{"compound": "(110)-oriented cubic Ti6Ga2O surface", "space_group": "Fm-3m", "method": "DFT (r2SCAN)", "surface energy [J/m2]": 2.19}
{"compound": "orthorhombic Ti3O3N2", "space_group": "Cmcm", "method": "hybrid DFT (HSE06)", "calculated band gap [eV]": 2.78}
{"compound": "(100)-oriented monoclinic NiSn surface", "space_group": "C2/m", "method": "DFT (r2SCAN)", "remark": "on the first side of (100)", "barrier to splitting gaseous H2S in r2SCAN [eV]": 0.00}
{"compound": "MnBe2P2", "space_group": "P42/nmc", "method": "DFT (r2SCAN)", "density [g/cm³]": 2.94, "energy above competing phases [meV/atom]": 13, "cohesive energy [eV/atom]": 3.91}
{"compound": "(010)-oriented orthorhombic KNb2O4 surface", "space_group": "Pmmn", "method": "DFT (r2SCAN)", "surface energy [J/m2]": 0.50}
{"compound": "hexagonal ErNb4Se8", "space_group": "P63/mmc", "method": "r2SCAN+rVV10", "density [g/cm³]": 6.61, "energy above competing phases [meV/atom]": -6, "states at Fermi level [per eV per atom]": 0.31}
{"compound": "Sc3Al", "space_group": "Pm-3m", "method": "DFT (r2SCAN)", "shear modulus [GPa]": 45, "Young's modulus [GPa]": 110}
{"compound": "MgAuW3N5", "space_group": "R3m", "method": "DFT (r2SCAN)", "volume [Å³/atom]": 10.7}
{"compound": "monoclinic SbO(PO4)", "space_group": "C2/c", "method": "hybrid DFT (HSE06)", "calculated least direct gap [eV]": 4.84}
{"compound": "orthorhombic LiNiVO4 (lithium nickel vanadate)", "space_group": "Pnma", "method": "r2SCAN+U", "calculated least direct gap [eV]": 3.27}
{"compound": "trigonal MgNiO3", "space_group": "P-31c", "method": "hybrid DFT (HSE06)", "calculated least direct gap [eV]": 2.86}
{"compound": "orthorhombic Cd3SiO4F2", "space_group": "Pnma", "method": "hybrid DFT (HSE06)", "energy of formation [eV/atom]": -2.06}
{"compound": "Ir2Nb4N3", "space_group": "R3m", "method": "DFT (r2SCAN)", "net moment [μB/atom]": 0.00}
{"compound": "triclinic Y7H2O7F5", "space_group": "P-1", "system": "site: Y5", "method": "r2SCAN+U ΔSCF, scaled to measurement", "energy of Ce³⁺'s lowest 4f-5d absorption [eV]": 2.74}
{"compound": "monoclinic Ba3SrC6", "space_group": "Pm", "method": "hybrid DFT (HSE06)", "calculated least direct gap [eV]": 1.71, "calculated band gap with spin-orbit coupling [eV]": 1.43}
{"compound": "hexagonal Na2B3C3", "space_group": "P63/mcm", "method": "a learned potential, on a structure that the potential relaxed and DFT didn't", "volume by a learned potential, on a structure that it relaxed and DFT didn't [Å³ per atom]": 10.45, "formation energy by a learned potential, on a structure that it relaxed and DFT didn't [eV per atom]": -0.022, "energy above rivals by a learned potential, on a structure that it relaxed and DFT didn't [meV per atom]": 122}